Calculated properties

- zincblende ZnS(110) surface with one H₂S adsorbed per surface Zn atom and 1/3 of the molecules dissociated to SH + H, band of the bend of SH bonded to three Zn (the higher in wavenumber of 2 such; one mode per cell) at the reacting site after the step S-H* + HfCl4 → S-HfCl3* + HCl, cell area 1.2 nm²: rev-vdW-DF2 (remark: the product may have lower forms) harmonic wavenumber 659 cm-1
- CH₃CH₂CH₃* → CH₃CH₂CH₂* + H* on the Al-terminated Ni₂Al₃(101̄1) surface: RPBE//rev-vdW-DF2 (remark: the reactant is unbound in this method, so this means little) activation barrier from the adsorbed reactant 1.20 eV
- amorphous In-Ga-Zn oxide (In:Ga:Zn = 3:2:1), Zn atom (bonded to 4 O; 3.71 Å from the defect) at interstitial H (charge +1; as a hydroxyl; nearest metals In at 2.6 Å, In at 2.6 Å, Ga at 2.6 Å, Ga at 2.7 Å and In at 3.0 Å): r²SCAN (remark: not checked against measurements; a learned potential made the glass; without the cell's charged background, about 0.2 eV higher per unit of positive charge; with the core hole its sign may differ) initial-state Zn 1s binding-energy shift (relative to its element's mean in the defect-free film) 0.34 eV, initial-state Zn 1s binding-energy shift (relative to the same atom without the defect) 0.05 eV
- fivefold site of GaF₃(011̄2), reaction Ga(OiPr)2* + F* → Ga vacancy + GaF(OiPr)2(g) at a top Ga atom (originally bonded to 5 F), 2.01 nm² surface cell: r2SCAN+rVV10 (remark: not checked against measurements; a state may be metastable) desorption energy of the etch product 5.04 eV
- short-circuited Al(001)/PbTiO₃(001)/Al(001) capacitor with a tetragonal P4mm film, 16 cation planes, TiO₂/PbO terminated (bottom/top), fcc Al electrodes strained to the film, abrupt monodomain model: TASK on r2SCAN+rVV10 geometries (remark: not checked against measurements; carriers spilled into the film in r2SCAN+rVV10, so barriers and fields reflect a pinned band edge, not the interface; an electrode reconstructed; sensitive to the k-mesh) difference between the polarities in the two interfaces' mean electron barrier (polarized up minus down) 0.19 eV
- Ag_W in a-Ru₄₆W₂₈N₂₆, site average: PBEsol on r2SCAN geometries (remark: not checked against measurements; a learned potential made the glass; only 2 sites gave a value) substitution energy (against bulk Ag and bulk W) 2.23 eV
- TiB2 (P6/mmm), Au on B's site, rich limits set by the pure elements or spontaneous vacancies, ignoring other compounds: optB86b-vdW on r2SCAN geometries (remark: not checked against measurements; may not be converged with the cell's size) solution energy (Ti-rich, Au from bulk Au) 5.16 eV, solution energy (B-rich, Au from bulk Au) 6.81 eV
- HCHO* → HCO* + H* on Cp-precovered Ir(111) (1.9 Cp/nm²), surface cell area 1.61 nm²: optB88-vdW//rev-vdW-DF2 (remark: the same calculation in rev-vdW-DF2 missed its lab check on clean surfaces' barriers; the layer has a lower arrangement that the search missed; any barrier to entering the layer is left out; the saddle is mainly another motion than the bond's breaking) energy of the transition state relative to the gas-phase reactant -0.84 eV
- cubic Sc₂O₃, diffusion of the Sn_Sc-V_Sc complex, path: the lowest for long-range travel, charge -2: r²SCAN (remark: a rival form or path lies close; not checked against measurements) lowest principal value of the saddle's elastic dipole less the ground state's orientation average (positive if it expands the crystal) -8.6 eV, middle principal value of the saddle's elastic dipole less the ground state's orientation average (positive if it expands the crystal) 1.1 eV, highest principal value of the saddle's elastic dipole less the ground state's orientation average (positive if it expands the crystal) 14.9 eV
- Al vacancy close to the Si₃N₄/Al₀.₂₅Ga₀.₇₅N interface for the two polar orientations of Al₀.₂₅Ga₀.₇₅N, interface 2: N-polar Al₀.₂₅Ga₀.₇₅N(0001̄) against Si₃N₄, site 1.4 Å into Al₀.₂₅Ga₀.₇₅N with 4 N neighbours: TASK (remark: one site in one model; includes a wider rearrangement of the stack; not converged with the cell's size; the same calculation in HSE06 missed its lab check) transition level above valence band of Al0.25Ga0.75N (-1/-2) 0.82 eV, transition level above valence band of Al0.25Ga0.75N (-2/-3) 1.88 eV
- the reaction Hf(cyclo[CCHCHCHCH])Cp(NH)Cl* → Hf(cyclo[CCHCHCHCH])Cp(NH)* + Cl* on Hf/N-terminated HfN(100): harmonic transition-state theory on optB88-vdW//rev-vdW-DF2 (remark: the same calculation in rev-vdW-DF2 missed its lab check on barriers) log10 of the forward rate constant in s⁻¹ (200 °C) 1.5, log10 of the forward rate constant in s⁻¹ (300 °C) 3.3, log10 of the forward rate constant in s⁻¹ (400 °C) 4.6, log10 of the backward rate constant in s⁻¹ (300 °C, per site at unit coverages) -1.0
- WC (P-6m2), free-standing 1.28 nm thick (0001) film, 9 atomic layers, both faces W-terminated, with 6.8 N atoms/nm² adsorbed in an ordered layer on the top face: PBEsol on rescaled r2SCAN geometries (remark: this method missed its lab check on elements' work functions) work function (mean of the top and bottom faces) 5.49 eV
- regular Ge-Ge bond site with hydrogen added near the interface between GeO₂ and a (001)-oriented Ge substrate (model 2), 0.0 Å from interface 1 on the Ge side: HSE06 (remark: one site in one model; the passivant doesn't stay bonded at the defect; not checked against measurements) passivation reaction energy (negative if exothermic) exchanging atoms with H2 molecules (Fermi level at mid-gap of Ge) -0.03 eV
- gaseous SiF(NH2), name: amidofluorosilicon: G0W0@ωB97X-D3(BJ)//ωB97X-D3(BJ) (remark: not checked against measurements) binding energy of occupied level 8 (counted from the highest, with levels of like energy grouped) 27.5 eV, binding energy of occupied level 9 (counted from the highest, with levels of like energy grouped) 36.5 eV
- clean Si₀.₅Ge₀.₅(100)-p(2×2) with buckled dimers, C atom (in CH3; bonded to 3 H, and to Ge of the surface) of reacted InMe3 (split into CH3In (on Ge and Si), CH3 (on Ge) and CH3 (on Si)), adsorbed at an areal density of 0.82/nm²: r2SCAN+rVV10 (remark: one random arrangement of the alloy; other products may be lower) bond length C-H 1.09 Å, bond length C-Ge (to the surface) 1.97 Å, height above the adsorbate-free surface's top heavy atom 1.5 Å
- diffusion of the pair of substitutional Cl and a vacancy on Ru sites in bulk RuAl: r²SCAN (remark: this method missed its lab check) migration barrier 2.29 eV
- gaseous Sn(Me-amd)2, name: bis(N,N'-dimethylacetamidinato)tin: PBE0-D3(BJ)//ωB97X-D3(BJ) (remark: not checked against measurements) vertical ionization energy 6.91 eV, adiabatic ionization energy 6.50 eV
- lone Sn adatom on the H-terminated diamond(111) surface, one H per top-layer C atom: r2SCAN+rVV10 distance to the nearest H atom (at the easiest hop's saddle) 2.62 Å, height above the clean surface's outermost atom (at the easiest hop's saddle) 2.23 Å, Bader charge (at the easiest hop's saddle) -0.01 e, magnitude of its Hirshfeld spin moment (at the easiest hop's saddle) 1.74 μB
- SiC (F4̄3m), vacant Si site at the Si-core 90° Shockley partial dislocation, Burgers vector 1/6⟨112⟩, line along ⟨110⟩, glide plane (111), core structure: glide set, with the double-period reconstruction, one defect per 12.3 Å of line: r²SCAN (remark: a neighbour fills the vacancy at the core or in the bulk) distance of its best site from the core's centre (charge +2) 0.9 Å
- SiI₂OH on Si-terminated Mo₅Si₃(110): rev-vdW-DF2 (remark: some starts fell apart, so it may be short-lived) net Bader charge on the adsorbate -0.36 e, work function change on adsorption (one adsorbate per 1.01 nm²) 0.14 eV, highest harmonic wavenumber of the adsorbate 3579 cm-1
- CF2 adsorbed on bare TaC(100), coverage 0.78 per nm², intact: vdW-DF2 (remark: the same calculation in r2SCAN+rVV10 missed its lab check; at best metastable, as a reacted form is lower in r2SCAN+rVV10) adsorption energy (negative if bound) -1.70 eV
- hydroxylated α-cristobalite SiO₂(101) (single silanols, 4.9 OH/nm²), band of the symmetric C-H stretch of CH3 bonded to C (3 modes per cell) at the reacting site after the step O-HfCl3* + tBuOH → O-HfCl2(OtBu)* + HCl (earlier: HfCl4 binds at O-H and loses Cl as HCl), cell area 1.6 nm²: PBEsol (remark: such values missed their lab check in r2SCAN+rVV10; the product may have lower forms) harmonic wavenumber (intensity-weighted mean) 2938 cm-1
- rhombohedral InGaZnO₄ (R3m) with La substituting for 11.1% of the In (1.4×10²¹ dopants per cm³), crystalline, separate Ga and Zn layers, periodic dopants (q = 0), undoped r2SCAN cell, w/o SOC: HSE06 on r2SCAN geometries (remark: not checked against measurements) dopant scattering potential for electrons (rms matrix element times cell volume, between states 0.73 Å⁻¹ apart and 1.51 eV from the band edge) 20 eV Å³
- unsupported (111) nanosheet comprising 5 cationic layers of orthorhombic Pbcn-ZrO₂, Miller indices referred to a 5.0 × 5.6 × 5.2 Å cell, 1 HF adsorbed per 48 Å² surface cell on each side: PBEsol on r2SCAN+rVV10 geometries (remark: not checked against measurements; the Pbcn crystal isn't quite a minimum; the bare film is only metastable; it may have no barrier to the lower form; only metastable) energy change from the bare film (per HF taken up, negative if favorable) -2.312 eV
- C at an interstitial site near the interface between (11̄00)-oriented 4H-SiC and its SiO₂ overlayer, 1.0 Å into the amorphous SiO2 from interface 2, bonded to 1 C + 1 O at charge +2, bonded to 1 C + 1 O + 1 Si at charge -2: HSE06 (remark: one site in one model; a metastable level; this method missed its lab check) vertical level above valence band of 4H-SiC (charge +2 to +1) 1.97 eV, relaxation energy after the vertical transition (charge +2 to +1) 1.58 eV, mass-weighted displacement ΔQ between the charge states (+2/+1) 2.1 amu^½ Å
- amorphous Ga-Zn oxide (Ga:Zn = 1:1), O atom (bonded to 2 Ga and 1 Zn; 1.74 Å from the defect) at interstitial H (charge -1; as a hydroxyl; nearest metals Zn at 2.4 Å, Zn at 2.5 Å, Ga at 2.6 Å, Ga at 2.7 Å and Zn at 2.7 Å): HSE06 on r2SCAN geometries (remark: such values missed their lab check; a learned potential made the glass; metals trap two of the electrons; includes a lasting rearrangement of the glass; the sign means little, as η is near 1) quadrupole coupling C_Q of ¹⁷O -4.65 MHz
- wurtzite GaN (P6₃mc), Fᵢ–Mn_Ga complex, charge 0, spin 3/2, about Cs symmetry, nucleus: Ga with 4 N at 1.93 to 1.94 Å, 3.26 Å from the atom with the most spin, mean of 2 alike: DD-PBE0 on HSE06 geometries (remark: the isotropic part lacks core polarization) isotropic ⁶⁹Ga hyperfine coupling a 25.0 MHz, axial ⁶⁹Ga hyperfine coupling b (A∥ = a + 2b) 1.63 MHz
- cubic CaF₂, Re_Ca center: r²SCAN (remark: the spin is unsure) local moment on the Re atom (charge 0, in its PAW sphere) 2.68 μB, local moment on the Re atom (charge -1, in its PAW sphere) 1.77 μB, local moment on the Re atom (charge -2, in its PAW sphere) 2.70 μB, local moment on the Re atom (charge -3, in its PAW sphere) 3.50 μB, local moment on the Re atom (charge -4, in its PAW sphere) 2.74 μB
- intermediate in the aqueous oxidation of the Si-Si bond of SiH2(OH)-SiH3 (a cluster model of silicon) by H2O2 with NH3, 3 further explicit waters, etchant at 1 mol/L, its parts already together, multistep oxidation; at this point: adduct: B3LYP-D4/C-PCM Si-Si distance (bond to the leaving group) 2.364 Å
- amorphous HfO₂ surface at a coverage of 6.7 OH per nm², surface Hf atom (bonded to 6 O, and to O of the adsorbate; 3.1 Å below the adsorbate-free surface's top heavy atom) beside the adsorbed product of the step O-H* + AlMe2(OiPr) → O-AlMe(OiPr)* + CH4, adsorbed at an areal density of 0.84/nm²: HSE06 ΔSCF on r2SCAN+rVV10 geometries (remark: its lab check passed, but had no case like this; one small patch, and a learned potential made the glass; its calibration, in a metal, may not carry over; the product may have lower forms; less sure for a transition metal in a compound) core-level Hf 4f7/2 binding energy (from the vacuum level of the adsorbate-free surface, calibrated to one measured line) 21.10 eV
- gaseous SiH2(PMe3), name: dihydrido(trimethylphosphine)silicon: G0W0@ωB97X-D3(BJ)//ωB97X-D3(BJ) binding energy of occupied level 7 (counted from the highest, with levels of like energy grouped) 15.1 eV, binding energy of occupied level 8 (counted from the highest, with levels of like energy grouped) 15.6 eV, binding energy of occupied level 9 (counted from the highest, with levels of like energy grouped) 16.3 eV, binding energy of occupied level 10 (counted from the highest, with levels of like energy grouped) 18.8 eV
- a-HfO₂/ML-MoS₂, Hf atom (bonded to 5 O at 1.97 to 2.25 Å and 1 F at 2.07 Å; bonded to the added F; 2.2 Å into the amorphous HfO2 from the interface) at an O vacancy with added F (charge +1; 1.0 Å into the amorphous HfO2 from the interface) in a stack: HSE06 ΔSCF on HSE06+D3(BJ) geometries (remark: atoms' shifts narrowly missed their lab check; one small model of the interface; the frozen core made Hf's shifts 21% too large in test molecules) core-level Hf 4f binding-energy shift (relative to the same atom without the defect) 0.84 eV